Simulation summary

Task: estimate the HSE06 result for Hf-site Y in monoclinic HfO2 (defect charge of -1).
Answer: Y–O distance (5th nearest O atom) 2.28 Å, Y–O stretching force constant for the 5th nearest O atom 3.1 eV/Å², Y–O distance (6th nearest O atom) 2.31 Å, Y–O stretching force constant for the 6th nearest O atom 1.8 eV/Å², Y–O distance (7th nearest O atom) 2.33 Å and Y–O stretching force constant for the 7th nearest O atom 1.9 eV/Å²

Q: What does optB88-vdW//r2SCAN+rVV10 give for the reaction B2H6 → B2H6* (in which its B-H bond parts) on amorphous Al2O3 with 7.2 OH per nm² (1.11 nm² cell) (remark: r2SCAN+rVV10 missed its lab check on barriers; includes a surface proton's move; one patch of a glass that a learned potential made; the slab has a lower form)?
A: The activation barrier relative to the adsorbed state is 0.44 eV.